In experiments on NaCl (halite, Fm-3m), the formation enthalpy is -411.15 kJ/mol (298 K). Calculations on NaCl (P63/mmc) (started as wurtzite) with PET-OMat-S+D3(BJ) (machine-learned potential) yield an E_f of -2.01 eV atom⁻¹. With DFT (LDA), we obtain for ZnSnO2 (P4mm) an E_f of -1.25 eV atom⁻¹. Calculations on LiMg6CrO8 (P4/mmm) with PBE+U yield an E_f of -2.87 eV atom⁻¹. Calculations on AlBN2 (P3m1) with optB88-vdW (remark: doubtful: it includes the strain energy of another functional's geometry) yield an E_f of -0.77 eV atom⁻¹. Calculations on CuZnPb2O6 (R3) with MACE-MPA-0 (machine-learned potential) yield an E_f of -1.01 eV atom⁻¹. With DFT (LDA), we obtain for TiPt2NiSi4 (Pm) (remark: doubtful: it includes the strain energy of another functional's geometry) an E_f of -0.59 eV atom⁻¹. With optB88-vdW, we obtain for YScCo2Ga10 (Pmmm) an E_f of -0.42 eV atom⁻¹. Calculations on Ta2B (I4/mcm) with PET-OMat-S (machine-learned potential) yield an E_f of -0.53 eV atom⁻¹. With DFT-PBEsol, we obtain for YZnSn (Ima2) an E_f of -0.53 eV atom⁻¹. With DFT-PBEsol, we obtain for ScTaC2 (R-3m) an E_f of -0.75 eV atom⁻¹. Calculations on Ba2CdHgTe4 (Pmn21) with DFT-PBEsol yield an E_f of -0.98 eV atom⁻¹. Calculations on CrWVO6 (P-421m) with DFT-PBE (remark: doubtful: it includes the strain energy of another functional's geometry) yield an E_f of -2.15 eV atom⁻¹.